Calculated properties

r2SCAN+rVV10 predicts that the added Fe atom (originally bonded to 4 Fe) carrying 2 Cl and 1 PMe3 on Fe(110) slab with an adatom (1.44 nm² cell) (remark: a ligand lies nearer to the terrace than to the adatom; a state may be metastable) has a Bader charge of the Fe atom of 0.48 e, a total Bader charge of the ligands of -1.21 e, an outward displacement of the Fe atom of 0.11 Å, a length of the Fe atom's shortest bond to the surface of 2.35 Å and a number of the Fe atom's remaining bonds to the surface of 3.